{"compound": "hafnium zirconate", "space_group": "Pc", "system": "Hf-site Ga neighboring a vacancy on the O sublattice (GaHf–VO), polar orthorhombic phase, Hf and Zr in alternate (001) planes, charge +2, spin 1/2, on the O site with 2 Hf and 1 Zr at a mean 2.11 Å, about C1 symmetry, nucleus: Hf with 7 O at 2.01 to 2.41 Å, 2.41 Å from the atom with the most spin", "method": "PBEsol on HSE06 geometries", "remark": "the isotropic part lacks core polarization", "isotropic hyperfine coupling constant of ¹⁷⁷Hf [MHz]": -9.34, "¹⁷⁷Hf anisotropic hyperfine parameter b (A∥ = a + 2b) [MHz]": -0.48}
{"compound": "tetragonal gallium aluminum antimonide (GaAlSb₂)", "space_group": "P4̄m2", "system": "Al-site Ag (AgAl), an ordered alloy", "method": "HSE06 hybrid DFT", "most positive thermodynamically stable charge state [e]": 0.00, "q_min (lowest stable charge state) [e]": -2}
{"compound": "hexagonal lanthanum sesquioxide", "space_group": "P3̄m1", "system": "La-site Al neighboring a H interstitial (Al_{La}–Hᵢ), charge 0, spin 1/2, about C1 symmetry, nucleus: O with 4 La at 2.33 to 2.39 Å, 2.39 Å from the atom with the most spin", "method": "DD-PBE0 on HSE06 geometries", "remark": "this charge is never the stable one; the cell is far too small for this state", "isotropic part of the ¹⁷O hyperfine tensor [MHz]": -2.10, "anisotropic ¹⁷O hyperfine coupling constant b (A∥ = a + 2b) [MHz]": -4.02, "¹⁷O nuclear quadrupole coupling e²Qq/h [MHz]": 0.91, "∫(ρ↑ − ρ↓) dV over the atom's Voronoi cell [electrons]": 0.076}
{"compound": "low quartz (silicon(IV) oxide)", "system": "Si-site Ge neighboring a Cu interstitial (Ge_{Si}–Cuᵢ), charge 0, spin 1/2, about C1 symmetry", "method": "DD-PBE0 on HSE06 geometries", "remark": "this charge is never the stable one", "summed spin population Σρ(Cu) [electrons]": 0.29, "summed spin population Σρ(Ge) [electrons]": 0.28, "summed spin population Σρ(O) [electrons]": 0.42, "summed spin population Σρ(Si) [electrons]": 0.01}
{"compound": "NH₂/H-terminated Si(100)-(2×1) (one of each per dimer, all NH₂ on the same side of the dimer row)", "system": "surface Si atom (bonded to 3 Si, and to Ru of the adsorbate; 4.4 Å below the adsorbate-free surface's top heavy atom) beside reacted RuO4 (split into ORu (on Si) and 3 × O (on Si)), coverage 0.85 per nm²", "method": "r2SCAN ΔSCF on r2SCAN+rVV10 geometries", "remark": "its lab check passed, but had no case like this; other products may be lower", "Si 2p3/2 binding energy (referenced to the vacuum level of the adsorbate-free surface, calibrated to one measured line) [eV]": 103.29, "silicon 2p3/2 core-electron binding energy shift (ΔCEBE) from the same level in the substrate [eV]": 0.04, "initial-state contribution to the substrate-referenced silicon 2p3/2 binding-energy shift [eV]": 0.12, "final-state contribution to the Si 2p3/2 core-level shift relative to the substrate peak [eV]": -0.08}
{"compound": "amorphous In-Zn mixed oxide with a molar In-to-Zn ratio of 1:3", "system": "O atom (bonded to 1 In and 3 Zn; 2.28 Å from the defect) at an O vacancy (charge +2; the missing O was bonded to 4 Zn; nearest metals Zn at 1.5 Å, Zn at 1.9 Å, Zn at 2.8 Å, Zn at 2.9 Å and Zn at 3.0 Å)", "method": "r2SCAN meta-GGA", "remark": "such values missed their lab check; a learned potential made the glass; includes a lasting rearrangement of the glass; the sign means little, as η is near 1", "¹⁷O quadrupole coupling constant (C_Q) [MHz]": 3.55, "η (EFG)": 0.98}
{"compound": "cubic magnesium zinc selenide (MgZn₇Se₈)", "space_group": "F4̄3m", "system": "Ta interstitial (Taᵢ), an ordered alloy, in the growth that favours it most, with chemical potentials relative to the elements of -0.06 eV for Ta", "method": "r2SCAN with HSE06 band edges", "remark": "a lower state may be missing; an unsure finite-size correction; not checked against measurements", "ΔEf(q = +5) with the Fermi energy at the VBM [eV]": 0.47, "ΔEf(q = +4) with the Fermi energy at the VBM [eV]": 0.56, "ΔEf(q = +3) with the Fermi energy at the VBM [eV]": 0.55}
{"compound": "cleavage of Si₃H₈* into SiH₃SiH₂SiH₂* and H* on CsCl-structured RuSi(110) with Ru/Si termination and 12.3 preadsorbed O per nm²", "system": "0.97 nm² cell", "method": "harmonic transition-state theory on optB88-vdW//rev-vdW-DF2", "remark": "the same calculation in rev-vdW-DF2 missed its lab check on clean surfaces' barriers; the surface itself rearranges; the layer rearranges into a lower form than its reference; an adsorbed state may be short-lived; it may split as it lands; the layer has a lower arrangement that the search missed; counts from the reactant's rearranged layer; the search may have missed a lower arrangement of the layer; may include a further rebuilding of the surface", "lg(k_fwd/s⁻¹) at 200 °C": 3.3, "lg(k_fwd/s⁻¹) at 300 °C": 4.7, "lg(k_fwd/s⁻¹) at 400 °C": 5.7}
{"compound": "beta-carborundum", "system": "Si-site P neighboring a H interstitial (P_{Si}–Hᵢ), 3C polytype, charge 0, C3v symmetry, local vibrational mode: the 3rd highest of 4 found about its light atoms, mostly of atoms other than the defect's H and P, 2-fold degenerate, in a phonon gap", "method": "HSE06 at r2SCAN's lattice", "remark": "its lab check passed, but had no case like this; the defect has a further local mode, which wasn't calculated", "vibrational frequency in the harmonic approximation [cm^-1]": 724}
{"compound": "pristine (110) facet of W", "system": "ordered monolayer of the carboxylic acid C12H22O2 (R-COOH → RCOO* + ½ H2, R = undec-10-enyl)", "method": "BEEF-vdW on rev-vdW-DF2 geometries", "remark": "this kind of calculation missed its lab check; at one density or more, a carboxylate has bent over, and binds through its carbon too", "molecular areal density of lowest energy per molecule (candidates 3.54, 4.04 and 4.72) [molecules/nm²]": 4.04}
{"compound": "amorphous In-Ga-Zn oxide (In:Ga:Zn = 3:2:1)", "system": "O atom (of a hydroxyl; neighbours Zn at 2.03 Å (which has 4 O), In at 2.23 Å (5 O), In at 2.24 Å (6 O); H at 0.969 Å; 0.97 Å from the defect) at interstitial H (charge +1; as a hydroxyl; nearest metals Zn at 2.3 Å, In at 2.4 Å, In at 2.6 Å, In at 2.7 Å and In at 3.5 Å)", "method": "r2SCAN meta-GGA", "remark": "such values missed their lab check; a learned potential made the glass", "¹⁷O quadrupole coupling constant (C_Q) [MHz]": -5.37, "η (EFG)": 0.41}
{"compound": "alpha-beryllium monoxide", "system": "Be-site B (BBe), net spin 0 μB at charge -3 and 1 μB at charge -4, in a metastable form at charge -4", "method": "HSE06 hybrid DFT", "remark": "the same atoms are lower as another defect; an unsure charge correction", "ε(-3/-4) − Ev [eV]": 9.22, "Ec − ε(-3/-4) [eV]": 0.34}
{"compound": "clean (110) face of GaAs", "system": "reaction Ga(C2H5)3(g) → Ga(C2H5)2* + C2H5* (dissociative adsorption; Ga(C2H5)2 goes to the As atom and C2H5 to the Ga atom) at two top atoms that face each other across a trough (bare Ga and bare As), 1.35 nm² cell", "method": "r2SCAN+rVV10", "q_Bader of the reacting As atom at the TS [e]": -0.78, "q_Bader of the reacting C atom at the TS [e]": -0.50}
{"compound": "perovskite BaTiO₃ with 1 Ti replaced by Ta and 1 O by N in a supercell of 8 formula units", "system": "lowest arrangement found, stress-free, space group Cm, pseudocubic axes a ≤ b ≤ c", "method": "PBEsol on r2SCAN+rVV10 geometries", "remark": "not checked against measurements", "average BEC of N along a [e]": -2.26, "average Born dynamical charge of N along b [e]": -2.26, "avg. N Born effective charge (BEC, cc component) [e]": -6.61}
{"compound": "amorphous 2:1:3 indium-gallium-zinc oxide", "system": "O atom (bonded to 1 In and 3 Zn; 3.72 Å from the defect) at interstitial H (charge +1; as a hydroxyl; nearest metals In at 2.4 Å, Zn at 2.4 Å, Zn at 2.5 Å, Zn at 2.6 Å and Zn at 2.7 Å)", "method": "HSE06 on r2SCAN geometries", "remark": "such values missed their lab check; a learned potential made the glass", "¹⁷O quadrupole coupling constant (C_Q) [MHz]": 1.37}
{"compound": "amorphous Si₃N₄ surface with 4.3 F/nm² and 4.3 NH/nm²", "system": "etch step (*N)SiF3 + ClF3(g) → *N(ClF2) + SiF4(g) (ClF3 breaking the last Si-N back bond; once the site has reacted with 2 HF), at the Si that starts bonded to F at 1.57, F at 1.58, F at 1.58 and N at 1.67 Å, whose 1.67 Å bond breaks, 1.16 nm² cell", "method": "rev-vdW-DF2//r2SCAN+rVV10", "remark": "not checked against measurements; one patch of a glass that a learned potential made; one site of one small amorphous model; the surface is metastable, as it has a lower form", "ΔE_ads prior to reaction (< 0 when bound) [eV]": -0.63}
{"compound": "reaction Sc(Me-amd)Cp2* → Sc(Me-amd)(Cp)* + (Cp)* on Al/Sc-terminated Al3Sc(111) precovered with 6.9 H per nm²", "system": "2.03 nm² cell, Me-amd: N,N'-dimethylacetamidinate", "method": "harmonic transition-state theory on optB88-vdW//rev-vdW-DF2", "remark": "the same calculation in rev-vdW-DF2 missed its lab check on clean surfaces' barriers; the search may have missed a lower arrangement of the layer; the barrier may be far too high, as the top wasn't joined to the reactant; any barrier to entering the layer is left out; no saddle, as the path falls straight to the products; may be too fast, as any rise to the separated fragments isn't counted", "log10 of the reactive sticking coefficient at 300 °C, neglecting site blocking by the layer": -4.5}
{"compound": "amorphous Ga-Zn mixed oxide with a molar Ga-to-Zn ratio of 1:2", "system": "O atom (of a hydroxyl; neighbours Ga at 1.88 Å (which has 4 O), Zn at 1.96 Å (4 O); H at 0.993 Å; 0.99 Å from the defect) at interstitial H (charge +1; as a hydroxyl; nearest metals Zn at 2.4 Å, Ga at 2.4 Å, Zn at 2.5 Å, Zn at 2.7 Å and Ga at 2.9 Å), 1 eV broadening, energy scale calibrated to ZnO's measured peak", "method": "LAK with a full core hole on r2SCAN geometries", "remark": "such values missed their lab check; a learned potential made the glass", "O K-edge absorption onset at a cross section of 0.25 Mb [eV]": 533.86, "E_centroid (O K-edge XAS, 528–548 eV) [eV]": 539.74, "O K-edge XANES peak energy (peak 1 of 2) [eV]": 536.0, "O K-edge absorption peak energy (2nd of 2 peaks) [eV]": 538.7}
{"compound": "an extra Rh atom in amorphous Na2Si2O5", "system": "charge 0, mean over cells' lowest sites", "method": "HSE06 on r2SCAN geometries", "remark": "not checked against measurements; a learned potential made the glass", "solution energy relative to an isolated Rh atom [eV]": -1.61}
{"compound": "gas-phase protolysis Cu(dmap)2 + CH3CH(CH3)OH → Cu(CH3CH(CH3)O)(dmap) + Hdmap", "system": "Hdmap: 1-dimethylamino-2-propanol, dmap: 1-dimethylamino-2-propoxide", "method": "transition-state theory with Eckart tunneling on PBE0-D3(BJ)//ωB97X-D3(BJ)", "remark": "the same calculation in ωB97M-V missed its lab check on rates; in ωB97M-V at 300 °C it's limited by the products' separation, so only an upper bound; overstated, as the saddle lies below the reactants", "log₁₀[k∞(100 °C)/(cm³ molec⁻¹ s⁻¹)]": -19.3, "log₁₀[k∞(200 °C)/(cm³ molec⁻¹ s⁻¹)]": -17.0, "log₁₀[k∞(300 °C)/(cm³ molec⁻¹ s⁻¹)]": -15.8, "log₁₀[k∞(400 °C)/(cm³ molec⁻¹ s⁻¹)]": -15.7}
{"compound": "NH₂ on acac-precovered Ru(101̄5) (1.8 acac/nm²)", "system": "1.69 nm² cell, acac: acetylacetonate", "method": "optB88-vdW//rev-vdW-DF2", "remark": "the same calculation in rev-vdW-DF2 missed its lab check on clean surfaces; the clean surface's cell may differ in width", "adsorption energy relative to that on the clean surface (positive = destabilized) [eV]": 0.01}
{"compound": "Ga_Si defect near the interface of SiO₂ with the polar faces of GaN", "system": "2.0 Å into the amorphous SiO2 from interface 1, the Ga face, (0001), of GaN against SiO2, at a site bonded to 4 O", "method": "HSE06 hybrid DFT", "remark": "one site in one model", "net spin moment of the cell at charge -1 [μ_B]": 0.00, "minimum bond length at the Ga atom (Ga–O bond), charge state -1 [angstrom]": 1.791, "IAO partial charge on Ga (charge state -1) [e]": 1.16}
{"compound": "a-InGaZnO₄", "system": "reaction Zn-O + NH3 → Zn-NH2 + H-O of one molecule with one Zn-O bond, at one 1.97 Å bond picked as typical, with the attacked Zn bonded to 5 O, and the leaving O to 1 Ga, 1 Zn and 1 In at angles of 99° and 126° to the bond", "method": "PBE0-D3(BJ) on r2SCAN+rVV10 geometries", "remark": "a learned potential made the glass", "calculated Γ-point band gap of the cell before the molecule is introduced [eV]": 3.24, "calculated supercell band gap at Γ with the unreacted molecule nearby [eV]": 3.30}
{"compound": "wz-Al₀.₇₅Sc₀.₂₅N with Zr and compensating vacancies on 6.25% and 2.08% of the cation lattice sites, respectively", "system": "(0001) film at -3% biaxial strain, one quasi-random Al32Sc12Zr3N48 cell, lowest unconstrained path found for polarization reversal in 48 formula units", "method": "GGA-PBEsol", "remark": "not checked against measurements", "transition-state energy for polarization switching, relative to the initial polar state [meV per formula unit]": 72.4}
{"compound": "bare Pd(111)", "system": "Cl atom (in Cl3Si; bonded to Si, and to Pd of the surface) of reacted Si2Cl6 (split into Cl3Si (on Pd), 2 × Cl (on Pd) and ClSi (on Pd)), coverage 0.95 per nm²", "method": "r2SCAN ΔSCF on r2SCAN+rVV10 geometries", "remark": "not checked against measurements; other products may be lower", "ΔBE(Cl 2p3/2) vs. Cl bonded to Si in Si₂Cl₆(g) (adsorbate-free surface work function Φ added) [eV]": -2.99, "Cl 2p3/2 BE shift, initial-state part (adsorbate-free surface WF added, reference: Cl bonded to Si in gas-phase Si₂Cl₆) [eV]": -0.19, "electronic relaxation part of the work-function-corrected chlorine 2p3/2 XPS shift vs. Cl attached to Si in Si₂Cl₆ vapour (Φ of the adsorbate-free surface added) [eV]": -2.80}
{"compound": "a single Ag adatom at an A step (with a square microfacet) of Pt(111)", "method": "transition-state theory on PBEsol", "remark": "the same calculation in r2SCAN+rVV10 missed its lab check on barriers", "terrace diffusion hop rate per path at 25 °C [s⁻¹]": 9.8e+09, "terrace diffusion hop rate per path at 100 °C [s⁻¹]": 2.7e+10}
{"compound": "amorphous In-Ga-Zn oxide (In:Ga:Zn = 1:4:1)", "system": "O atom (bonded to 3 Ga; 2.94 Å from the defect) at an O vacancy holding one H (charge +1; as H on metal; the missing O was bonded to 3 Ga; nearest metals Ga at 1.7 Å, Ga at 1.9 Å, Ga at 2.4 Å, Ga at 3.6 Å and Ga at 3.8 Å)", "method": "HSE06 on r2SCAN geometries", "remark": "such values missed their lab check; a learned potential made the glass", "¹⁷O quadrupole coupling constant (C_Q) [MHz]": 4.23}
{"compound": "aqueous conversion of [WO2(C7H4O3)(OH)(H2O)]⁻ (octahedral, singlet, ligand bound by 1 carboxyl O and 1 phenolic O) to [WO2(C7H5O3)(OH)2]⁻ (trigonal bipyramidal, singlet, ligand bound by 1 carboxyl O, protonated at phenolic O)", "system": "balanced by liquid water; ligand, in any protonation state: salicylate", "method": "ωB97M-V/SMD//B3LYP-D4 with 12 explicit outer waters and a learned potential's vibrations", "remark": "not checked against measurements; unsure by about 10 kJ/mol", "ΔG° at 25 °C [kJ mol⁻¹]": 30.0}
{"compound": "monoclinic zirconium(IV) oxide", "space_group": "P2₁/c", "system": "Zr-site Ni (NiZr), net spin 1 μB at charge +1 and 2 μB at charge 0", "method": "HISS", "remark": "the same atoms are lower as another defect; a lower electronic state was found; the host also self-traps holes; such barriers missed their lab check, and real ones can be far lower", "classical hole capture barrier at charge 0 from the configuration coordinate diagram [eV]": 0.03, "Marcus hole-capture barrier, q = 0 [eV]": 0.03}
{"compound": "diamond(001)-2×1 with the rest of the surface covered by H", "system": "reaction PH2* → PH* + H* (decomposition of an adsorbed fragment; the group's H moves to a surface C atom that is bonded to its site) at the two atoms of one dimer (C-PH2 and bare C), 1.01 nm² cell", "method": "HSE06-D3(BJ)//r2SCAN+rVV10", "remark": "not checked against measurements", "reaction energy ΔE [eV]": -1.08}
{"compound": "orthorhombic titanium disilicide", "space_group": "Cmcm", "system": "Ti-site Mn (MnTi)", "method": "RPBE on r2SCAN geometries", "remark": "not checked against measurements", "dissolution energy of Mn with elemental bulk Mn and Ti as reference states [eV]": 1.88}
{"compound": "substitutionally In-doped MgZnO₂ (Pmc21, 6.25% of Zn sites, 1.3×10²¹ cm⁻³)", "system": "ordered alloy, periodic array of neutral dopants, at the undoped r2SCAN lattice, no spin-orbit coupling", "method": "TASK on r2SCAN geometries", "remark": "not checked against measurements", "ratio of free-electron concentration to dopant concentration": 1}